Computed values

* α-cristobalite SiO2(101) with a surface NH2 density of 4.9 nm⁻², band of the C-C stretch of CH3 bonded to C (mixed with the N-C stretch of CH3 bonded to N; the higher in wavenumber of 2 such; 2 modes per cell) at the reacting site after the step N-H* + Hf(NEtMe)4 → N-Hf(NEtMe)3* + HNEtMe, lateral cell size 1.6 nm²: GGA-PBEsol (remark: one of several forms of this termination; the product may have lower forms) bond length averaged over the stretching bonds 1.519 Å